crystal  symmetry  system  theory  result
Hf1 Mg1 S2  P6_3/mmc  -  r2SCAN  formation energy -1.57 eV per atom
H11 Na2 Ta4 W5  I-4m2  -  r2SCAN  formation energy -0.16 eV per atom
Al2 Sb2 Te1 Zn1  Imm2  -  HSEsol  calculated band gap 1.99 eV
Be1 Na1 P1  Pnma  -  DD-RSH-CAM  calculated band gap 2.41 eV
Li1 S2 Y1  Cm  no spin  r2SCAN  volume 20.8 Å³ per atom
Pb2ZnWO6  C2  -  r2SCANh  volume 13.8 Å³ per atom
Hg2 Ni1  P4/mmm  -  r2SCAN  volume 19.4 Å³ per atom
Ga1 Li2 Pd1  F-43m  -  PBE  net magnetic moment 0.00 μB per atom
Ga1 La2 P1 S6  Pc  -  r2SCAN  net magnetic moment 0.00 μB per atom
O3 Rb2 V1  P2_1/m  -  r2SCAN+U  volume 17.7 Å³ per atom
B1 Cs1 S2  I4/mcm  no spin  r2SCAN  calculated band gap 3.95 eV
Al3 Co1 Sc3 Si2  P-62m  -  r2SCAN  net magnetic moment 0.00 μB per atom
NaSiH3  R3m  -  r2SCAN  density 1.24 g/cm³; energy above competing phases 65 meV/atom; cohesive energy 2.60 eV/atom
As1 Fe1 Zr1  P-62m  -  LDA  density 8.53 g/cm³; states at Fermi level 0.91 per eV per atom
B14 Ca3 Si2  I4/mmm  no spin  r2SCAN  formation energy -0.34 eV per atom
Fe1 Ni1 O5 V1  C2/c  -  a learned potential, on a structure that the potential relaxed and DFT didn't  volume by a learned potential, on a structure that it relaxed and DFT didn't 11.82 Å³ per atom; formation energy by a learned potential, on a structure that it relaxed and DFT didn't -1.869 eV per atom; energy above rivals by a learned potential, on a structure that it relaxed and DFT didn't 60 meV per atom
Ca3Ni2Ge7  Cmmm  -  r2SCAN  net magnetic moment 0.00 μB per atom
Mg1 Pd4 Zr3  Im-3m  -  r2SCAN  net magnetic moment 0.00 μB per atom
CsAsTeO6  P312  -  AFQMC on cohesion (against r2SCAN)  correction by AFQMC to the cohesive energy 0.00 eV per atom
Na1 Nb1 O6 Si2  C2/c  -  r2SCAN  calculated band gap 0.27 eV
LiSc2CoSi2  P-62m  -  PBEsol, Reuss's bound at 300 K  Reuss bulk modulus at 300 K by PBEsol 96 GPa
Eu2O2Te  I4/mmm  -  r2SCAN  net magnetic moment 2.44 μB per atom
P1 Pa1 Tc1  P6_3/mmc  -  r2SCAN+rVV10  net magnetic moment 0.00 μB per atom
Li4AgCl5  P21  -  r2SCAN  formation energy -1.78 eV per atom